DFT results

With RPBE//rev-vdW-DF2, we obtain for the reaction Ru(EtCp)(dmpd)* → Ru(CH3C(CH)CHC(CH2)CH3)(EtCp)* + H* on Ru(0001) precovered with 7.5 NH per nm² (1.59 nm² cell, dmpd: 2,4-dimethylpentadienyl) (remark: the reactant is unbound in this method, so this means little) an energy barrier for the surface reaction from the adsorbed initial state of 1.68 eV.